## clean (111) surface of copper, reaction Ru(tmm)(CO)3 → Ru(CO)3* + tmm* (Ru(tmm)(CO)3 = tricarbonyl(trimethylenemethane)ruthenium) at a full inhibitor layer of 2,2,6,6-tetramethyl-3,5-heptanedione (enol) (bound by Hthd → C11H19O2* + ½ H2; 1.3 per nm²), A = 1.48 nm² per cell
optB88-vdW//r2SCAN+rVV10 results
remark: not checked against measurements; from a constrained structure, not a true saddle; the inhibitors move aside, over an unknown barrier; the top may be a constrained point on the way into the layer
ΔE_TS (vs. separated reactants): 0.70 eV
ΔE_TS, inhibited minus uninhibited surface, each at its best site: 0.80 eV

## bare Ru(0001), reaction Ru(EtCp)(NC4H4) → Ru(EtCp)* + NC4H4* (Ru(EtCp)(NC4H4) = (ethylcyclopentadienyl)(pyrrolyl)ruthenium) at a full inhibitor layer of butanethiol (bound by BuSH → C4H9S* + ½ H2; 5.7 per nm²), less one molecule per cell,, 1.57 nm² cell
rev-vdW-DF2//r2SCAN+rVV10 results
remark: not checked against measurements; an unconfirmed saddle; the inhibitors move aside, over an unknown barrier; the top may be a constrained point on the way into the layer
ΔE_TS (vs. separated reactants): 2.29 eV
E_a from the adsorbed state: 2.85 eV
ΔE_TS, inhibited minus uninhibited surface, each at its best site: 5.46 eV

## bare W(110), reaction MoOF4 → MoF4* + O* at a full inhibitor layer of acetic acid (bound by AcOH → C2H3O2* + ½ H2; 7.4 per nm²), less one molecule per cell,, 1.48 nm² cell
rev-vdW-DF2//r2SCAN+rVV10 results
remark: not checked against measurements; the inhibitors move aside, over an unknown barrier
ΔE_TS (vs. separated reactants): -0.98 eV
E_a from the adsorbed state: 0.02 eV
ΔE_TS, inhibited minus uninhibited surface, each at its best site: 2.61 eV
adsorbed-product state energy with respect to the isolated reactants: -1.37 eV

## amorphous SiO2, reaction Si-O + HBr → Si-Br + H-O of one molecule with one Si-O bond, at one 1.62 Å bond picked as typical, with the attacked Si bonded to 4 O, and the leaving O to 2 Si at an angle of 128° to the bond
r2SCAN on r2SCAN+rVV10 geometries results
remark: barely checked against measurements; a learned potential made the glass; probably about 0.2 eV too low, to judge by coupled cluster on molecules
E_TS (vs. free gas + empty glass): 1.94 eV
activation barrier ΔE‡ referenced to the molecule's most stable precursor state at the bond: 0.96 eV

## amorphous SiC:H dielectric whose H atomic fraction is 42% (represented by Si40C44H60), reaction Si-H + HCl → Si-Cl + H2 of one molecule with one Si-H bond, for one representative 1.48 Å bond, attacked Si with Si–H 1.48 Å and Si–C 1.92, 1.93 and 2.03 Å, leaving H bonded to 1 Si
PBE0-D3(BJ) on r2SCAN+rVV10 geometries results
remark: barely checked against measurements; the glass is a bond-switching model; probably about 0.2 eV too low, to judge by coupled cluster on molecules
E_TS (vs. free gas + empty glass): 1.72 eV
activation barrier ΔE‡ referenced to the molecule's most stable precursor state at the bond: 1.55 eV

## amorphous Al2O3 with 7.2 OH per nm², reaction O-[C3H9Si]* + WCl5 → O-WCl4* + [C3H9Si]Cl at a full inhibitor layer of (dimethylamino)trimethylsilane (bound by SiMe3(NMe2) + H* → SiC3H9* + C2H7N; 2.7 per nm²), less one molecule per cell,, 1.11 nm² cell
r2SCAN+rVV10 results
remark: not checked against measurements; one patch of a glass that a learned potential made; the slab has a lower form
ΔE_TS (vs. separated reactants): 0.01 eV
E_a from the adsorbed state: 1.61 eV
adsorbed-product state energy with respect to the isolated reactants: -1.65 eV
reaction energy from the separated reactants to the separated products: -1.22 eV

## bare Mo(110), reaction [C5H7O2]* + MoCp2H2 → H* + [C5H7O2]MoH(C5H5)2* (MoCp2H2 = bis(cyclopentadienyl)dihydridomolybdenum) at a full inhibitor layer of acetylacetone (enol) (bound by Hacac → C5H7O2* + ½ H2; 3.3 per nm²), 1.54 nm² cell
rev-vdW-DF2//r2SCAN+rVV10 results
remark: not checked against measurements; from a constrained structure, not a true saddle; its electronic state is in doubt
ΔE_TS (vs. separated reactants): 6.17 eV
E_a from the adsorbed state: 6.70 eV

## hydroxylated (-111) surface of monoclinic ZrO2, with 4.5 bridging OH groups per nm², reaction [C2H5O]* + Ru(EtCp)2 → EtCp* + [C2H5O]Ru(EtCp) (Ru(EtCp)2 = bis(ethylcyclopentadienyl)ruthenium) at a full inhibitor layer of ethanol (bound by EtOH + OH* → C2H5O* + H2O; 4.5 per nm²), less one molecule per cell,, A = 1.33 nm² per cell
rev-vdW-DF2//r2SCAN+rVV10 results
remark: not checked against measurements; a higher saddle may lie on the way; from a constrained structure, not a true saddle; the constraint may raise the top
ΔE_TS (vs. separated reactants): 3.11 eV
E_a from the adsorbed state: 3.84 eV

## β-Si3N4(0001) surface with 6.0 NH2/nm² and 6.0 NH/nm², reaction N-H* + HfBr4 → N-HfBr3* + HBr (first ligand exchange), A = 1.50 nm² per surface cell
rev-vdW-DF2//r2SCAN+rVV10 results
remark: r2SCAN+rVV10 missed its lab check on barriers; a lower path may exist
relative energy of the transition state (zero = separated reactants): -0.31 eV
E_b,rev from an intermediate state: 0.62 eV

## porous OSG (SiCOH) with CH3/Si = 2/3 (Si27C18O45H54 cell), reaction Si-CH3 + HF → Si-F + CH4 of one molecule with one Si-CH3 bond, a single typical 1.84 Å bond between the attacked Si (bound to 3 O, 1 C) and the leaving C (bound to 3 H, 1 Si, angles to the bond 110°, 111°, 112°)
rev-vdW-DF2 on r2SCAN+rVV10 geometries results
remark: barely checked against measurements; the glass is a bond-switching model; probably about 0.2 eV too low, to judge by coupled cluster on molecules
E_TS (vs. free gas + empty glass): 1.43 eV
activation barrier ΔE‡ referenced to the molecule's most stable precursor state at the bond: 1.90 eV

## amorphous TiO2 with 4.1 OH/nm², reaction O-H* + TiCl4 → O-TiCl3* + HCl, A = 1.46 nm² per cell
optB88-vdW//r2SCAN+rVV10 results
remark: r2SCAN+rVV10 missed its lab check on barriers; a higher saddle may lie on the way; one patch of a glass that a learned potential made
ΔE_TS (vs. separated reactants): -1.00 eV

## amorphous Si28B6P4O75 (BPSG, 3 B : 2 P : 14 Si), reaction B-O + H2 → B-H + H-O of one molecule with one B-O bond, at a representative 1.35 Å B–O bond, attacked B coordinated by 3 O, leaving O by 1 B and 1 Si, B–O–Si angle 142°
r2SCAN on r2SCAN+rVV10 geometries results
remark: barely checked against measurements; the glass is a bond-switching model; probably about 0.2 eV too low, to judge by coupled cluster on molecules
E_TS (vs. free gas + empty glass): 2.15 eV
activation barrier ΔE‡ referenced to the molecule's most stable precursor state at the bond: 2.16 eV

## bare TiN(100), reaction Hf(NMe2)4 → C8H23HfN4* + H* (by C-H scission, on the surface's metal atoms; Hf(NMe2)4 = tetrakis(dimethylamido)hafnium) at a full inhibitor layer of butanethiol (bound by BuSH → C4H9S* + ½ H2; 5.6 per nm²), less one molecule per cell,, 1.78 nm² cell
rev-vdW-DF2//r2SCAN+rVV10 results
remark: not checked against measurements; from a constrained structure, not a true saddle; the reference layer relaxed to a lower form
ΔE_TS (vs. separated reactants): 3.04 eV
ΔE_TS, inhibited minus uninhibited surface, each at its best site: 4.54 eV

## carbon-doped oxide (SiCOH) with one CH3 per Si (amorphous Si22C22O33H66 model), reaction Si-O + H2 → Si-H + H-O of one molecule with one Si-O bond, for one representative 1.63 Å Si–O bond, attacked Si coordinated by 3 O and 1 C, leaving O by 2 Si, Si–O–Si angle 148°
r2SCAN on r2SCAN+rVV10 geometries results
remark: barely checked against measurements; the glass is a bond-switching model; probably about 0.2 eV too low, to judge by coupled cluster on molecules
E_TS (vs. free gas + empty glass): 2.76 eV
activation barrier ΔE‡ referenced to the molecule's most stable precursor state at the bond: 2.67 eV

## OH-containing amorphous SiO2 (OH/Si molar ratio 1/6, cell composition Si36O75H6), reaction Si-OH + H2 → Si-H + H2O of one molecule with one Si-OH bond, for a representative 1.62 Å bond between the Si under attack (bound to 4 O) and the leaving-group O (bound to 1 H and 1 Si, bond angle 124°)
r2SCAN on r2SCAN+rVV10 geometries results
remark: barely checked against measurements; the glass is a bond-switching model; probably about 0.2 eV too low, to judge by coupled cluster on molecules
E_TS (vs. free gas + empty glass): 2.37 eV
activation barrier ΔE‡ referenced to the molecule's most stable precursor state at the bond: 2.25 eV

## hydrogenated amorphous silicon nitride (SiN:H) with 20% H (modelled as Si44N62H26), reaction Si-N + HF → Si-F + H-N of one molecule with one Si-N bond, at one 1.86 Å bond picked for a low product, with the attacked Si bonded to 4 N, and the leaving N to 3 Si at angles of 120° and 128° to the bond
r2SCAN on r2SCAN+rVV10 geometries results
remark: barely checked against measurements; the glass is a bond-switching model; probably about 0.2 eV too low, to judge by coupled cluster on molecules
E_TS (vs. free gas + empty glass): 0.93 eV
activation barrier ΔE‡ referenced to the molecule's most stable precursor state at the bond: 0.70 eV

## amorphous Ta2O5 with 4.7 OH/nm², reaction [C2H3O2]* + Ru(tmm)(CO)3 → [C2H3O2]Ru(tmm)(CO)2* + CO (Ru(tmm)(CO)3 = tricarbonyl(trimethylenemethane)ruthenium) at a full inhibitor layer of acetic acid (bound by AcOH + OH* → C2H3O2* + H2O; 3.9 per nm²), A = 1.27 nm² per cell
optB88-vdW//r2SCAN+rVV10 results
remark: not checked against measurements; from a constrained structure, not a true saddle; one patch of a glass that a learned potential made; the slab has a lower form
ΔE_TS (vs. separated reactants): 0.85 eV
E_a from the adsorbed state: 1.87 eV

## amorphous HfO2 with 6.7 OH/nm², reaction O-H* + HfCp2Me2 → O-Hf(C5H5)2Me* + CH4 (HfCp2Me2 = bis(cyclopentadienyl)dimethylhafnium) at a full inhibitor layer of (dimethylamino)trimethylsilane (bound by SiMe3(NMe2) + H* → SiC3H9* + C2H7N; 2.5 per nm²), A = 1.19 nm² per cell
r2SCAN+rVV10 results
remark: not checked against measurements; one patch of a glass that a learned potential made
ΔE_TS (vs. separated reactants): 1.41 eV
E_a from the adsorbed state: 2.17 eV
ΔE_TS, inhibited minus uninhibited surface, each at its best site: 1.84 eV
adsorbed-product state energy with respect to the isolated reactants: -0.75 eV
reaction energy from the separated reactants to the separated products: -0.59 eV

## amorphous InGaZnO4, reaction Zn-O + H2O → Zn-OH + H-O of one molecule with one Zn-O bond, lowest found in a search over such bonds
r2SCAN on r2SCAN+rVV10 geometries results
remark: barely checked against measurements; a learned potential made the glass; probably about 0.2 eV too low, to judge by coupled cluster on molecules; the search is unsure in glasses with a metal; the molecule may have easier ways to react; the attacked bond doesn't fully break
E_TS (vs. free gas + empty glass): 0.13 eV